crystal  case  method  migration barrier [eV]
M-type GdTaO4  Gd vacancy (V_Gd) diffusion, ion charge: 3, path: the easiest  r2SCAN on a learned potential's paths  3.23